Task: estimate the PET-MAD, on structures that it relaxed and DFT didn't result for the (11-21) surface of ScMnSi in P-62m (remark: on the MnSi side of (11−21), next to Mn and Sc).
Answer: MLIP activation barrier E<sub>a</sub> for dissociation of adsorbed CH<sub>4</sub> at MLIP-optimized geometries 0.32 eV, energy of the CH<sub>4</sub> dissociation transition state, optimised and evaluated with a machine-learned interatomic potential -0.12 eV and machine-learned force field (MLFF) energy of side-by-side CH<sub>4</sub> dissociation products at MLFF-optimized geometries -1.42 eV